| Crystal | Symmetry | System | Method | Surface energy [J/m²] |
|---|---|---|---|---|
| Mo$_{2}$B (dimolybdenum boride) | Fddd | (133) face | r2SCAN | 3.10 |